DFT results

* CsHIF7 (P-1): r2SCAN mean Cs Bader volume 35.8 Å3, mean H Bader volume 0.9 Å3, mean I Bader volume 12.3 Å3, mean F Bader volume 16.5 Å3